Compound & Space group & System & Theory & Remark & Result \\
\hline
BaSnF6 & R-3 & +1.5% biaxial strain in the (0001) plane & r²SCAN & - & lattice strain perpendicular to the (0001) planes -0.392 % \\
tetragonal ordered Rb$_{1.5}$K$_{1.5}$AgO & P-4m2 & - & PBEsol & doubtful: the gap is so narrow that the bands may be inverted & average electron effective mass 0.29 m₀ \\